Calculated properties

FeS6F2 (P-1) (FM spin arrangement) was studied in rev-vdW-DF2, where its calculated E_gap equals 0.71 eV. VAu (R-3m) was studied in GGA-PBEsol, where its calculated E_gap equals 0.00 eV. Be6CdHgSe8 (F-43m) (in the Be6CdHgS8 lattice) was studied in WC, where its calculated minimum direct band gap equals 2.027 eV. CHP5O3 (Cc) was studied in rVV10, where its modulus of rigidity (Hill average) equals 15.88 GPa, its polycrystalline Young's modulus (Hill) equals 41.37 GPa and its Hill-averaged Poisson ratio equals 0.302.